Simulation summary

TiO2-II in Pbcn, #60, La incorporated on the Ti sublattice (La_Ti), 1/8 substitution; mTASK; net spin moment of the cell 1 μB; largest spin moment on one atom 0.397 μB
BaFe2B2O7 in R32, Mn substituting for Fe, 1 in 6; DFT (PBEsol) (remark: not the ground state); net spin moment of the cell 29 μB; largest spin moment on one atom 3.684 μB
NaSrLaBr6 in P3, neutral La interstitial, 27-atom cell; DFT (PBEsol); net spin moment of the cell 3 μB; largest spin moment on one atom 0.654 μB
rhombohedral LaGaO3 in R-3c, #167, Sr incorporated on the La sublattice (Sr_La), 1/8 substitution; HSE03 (remark: doubtful); net spin moment of the cell 1 μB